{"compound": "MoCoB", "space_group": "Pnma", "method": "the RPA on formation and cohesion (on r²SCAN's orbitals)", "atomisation energy per atom within the random phase approximation (RPA) [eV/atom]": 5.79}
{"compound": "monoclinic molybdenum dioxide (101̄)/cubic cadmium selenide (110) interface", "method": "r²SCAN+rVV10 with HSE06 band edges", "remark": "this method failed a lab check: a barrier's change between two metals on one substrate", "n-type Schottky barrier height [eV]": 0.144, "p-type Schottky barrier height [eV]": 1.25}